* BaMnN3 (No. 63): r²SCAN total magnetic moment per atom 0.00 μ_B/atom
* TaVO4 (No. 65): r2SCAN+U and HSE06 largest ωLO among the polar modes 829 cm⁻¹
* Gd2CF2 (P-3m1): r²SCAN calculated VBM–CBM gap 1.36 eV
* ZrGeTe4 (No. 36), CB electrons: HSE06 + spin-orbit coupling maximum PF/τ at 300 K with a Seebeck coefficient of at least 100 μV/K in magnitude 7.0 ×10¹⁰ W/(m K² s)
* monoclinic lithium iron silicate (No. 14): r2SCAN+U rms displacement of Si along the a axis at 298 K 0.068 Å, rms vibrational amplitude of Si in the b direction at 298 K 0.070 Å, r.m.s. amplitude of thermal vibration of Si along the c-axis at T = 298 K 0.072 Å, rms displacement of O along the a axis at 298 K 0.082 Å, rms vibrational amplitude of O in the b direction at 298 K 0.089 Å, r.m.s. amplitude of thermal vibration of O along the c-axis at T = 298 K 0.086 Å
* MgH4C4O6 (C2/c), holes: HSE06 + spin-orbit coupling (remark: The holes are so heavy that they may hop rather than move in bands, which the calculation assumes) absolute Seebeck coefficient S(T = 600 K) at doping level N = 1e+18 cm⁻³ 781 μV K⁻¹, absolute Seebeck coefficient S(T = 600 K) at doping level N = 1e+19 cm⁻³ 583 μV K⁻¹, absolute Seebeck coefficient S(T = 600 K) at doping level N = 1e+20 cm⁻³ 384 μV K⁻¹, absolute Seebeck coefficient S(T = 600 K) at doping level N = 1e+21 cm⁻³ 183 μV K⁻¹
* Sr3LaP3 (No. 198), CB electrons: r2SCAN + spin-orbit coupling maximum PF/τ at 300 K with a Seebeck coefficient of at least 100 μV/K in magnitude 10 ×10¹⁰ W/(m K² s)
* AgCN4H4 (No. 2): r2SCAN and r2SCAN+rVV10 electronic dielectric constant 3.56, vibrational part of the static dielectric constant 3.30, index of refraction (n) 1.89, refractive index anisotropy (Δn) 0.462, electronic zero-frequency reflectivity R(0) 0.094, αe 10.3 Å³ per formula unit
* Ga7AlAs8 (No. 216): r²SCAN temperature derivative of the valence band maximum energy at 300 K without thermal expansion 0.15 meV/K, VBM ZPR (fixed lattice) 23 meV, fixed-lattice ΔE_VBM(300 K) 56 meV
* Sr4BiPO (No. 107), T = 300 K: r2SCAN+rVV10 phonon frequency below which 50% of the heat is carried 37 cm⁻¹, phonon frequency below which 90% of the heat is carried 220 cm⁻¹
* CaFeP2O7 (No. 2): HSE electronic dielectric constant 2.84, index of refraction (n) 1.69, refractive index anisotropy (Δn) 0.026, electronic zero-frequency reflectivity R(0) 0.065, αe 11.5 Å³ per formula unit
* LaYbS3 (Pnma), at 600 K: r²SCAN median mean free path (MFP) of heat-conducting phonons 8.3 nm, median vg (heat carriers) 1.8 km/s, thermal-conductivity-weighted median phonon lifetime 3.4 ps